Calculated properties

Formula & Space group & Theory & Product of resistivity and electron mean free path along the least favourable axis [×10⁻¹⁶ Ω m²] \\
\hline
Ti4C2SeS & #187 & r²SCAN & 42.8 \\
TiCoGa2 & Cmcm & r²SCAN & 22.3 \\